Computed values

Task: estimate the r2SCAN result for Na₂TlBiI₆ [#146].
Answer: cell parameter a 8.096 Å and unit-cell edge length c 22.37 Å

Q: What does HSEsol give for PtPd₉Zn₂ [#123]?
A: The N(E) within ~0.4 eV of EF is 0.774 states/eV per atom.

Q: What does rVV10 give for In_Sn (site 1 of 3) in CaNb₆Sn₆ [#191] (substituted fraction x = 1/12)?
A: The N(E) within ~0.4 eV of EF is 0.594 states/eV per atom.

Task: estimate the SevenNet-l3i5 (machine-learned potential) result for the (001) surface of TiVSi₄ [#12] (film 14.2 angstroms in thickness).
Answer: surface energy per unit area 1.71 J/m^2

Task: estimate the vdW-DF-C09 result for a neutral O interstitial in Sr2Au6Zn3 [R-3c] (44-atom cell, from the pure elements) (remark: doubtful: it includes the strain energy of another functional's geometry).
Answer: formation enthalpy -2.02 eV

Q: What does HSE06 give for the (100) surface of ordered AgCl₀.₅Br₀.₅ [#42] (film 11.2 angstroms in thickness)?
A: The ionization potential is 6.97 eV.

Q: What does r2SCAN give for Br substituting for S in AgSO4 [P-1] (1 in 6)?
A: The cell parameter a is 4.776 Å, the b-axis length is 4.794 Å, the unit-cell edge length c is 8.283 Å, the average distance from the impurity site to the 4 nearest atoms is 1.633 Å and the volumetric strain based on volume per atom is 2.939 %.

Q: What does r2SCAN give for the (010) surface of SmSeO₃Cl [#62] (film 3.6 angstroms in thickness)?
A: The ionization potential is 7.04 eV.

Q: What does PET-OMat-S (machine-learned potential) give for BaHfP₂ [#166]?
A: The formation energy per atom is -1.12 eV atom⁻¹.

Q: What does HISS give for YScInN₃ [#129]?
A: The calculated direct gap Eg,dir is 2.297 eV.

Q: What does rVV10 give for a free-standing 2D crystal of Hf₃SnS₈ [#10] (1L nanosheet)?
A: The conduction-band effective mass is 0.33 m_e.

Task: estimate the MACE-MPA-0 (machine-learned potential) result for the (010) surface of Pd₂P [#36] (film 8.3 angstroms in thickness).
Answer: surface energy per unit area 0.74 J/m^2

Q: What does SevenNet-l3i5 (machine-learned potential) give for B substituting for C (site 1 of 3) in Hf5TiC3N3 [P3m1] (1 in 9)?
A: The substitution energy is 1.19 eV.

Q: What does PBEsol give for neutral V_Ga in Ca₂Pd₃Ga [#166] (24-atom cell, chemical potentials of the pure elements)?
A: The formation enthalpy is 2.45 eV.

Q: What does HSE12s+SOC give for ordered Ta₀.₅Nb₀.₅C [#160]?
A: The N(E) within ~0.2 eV of EF is 0.055 states/eV per atom.

Task: estimate the r2SCAN+SOC result for SrMgAu₂Ge₂ [#164].
Answer: average volume per atom 21.0 A^3/atom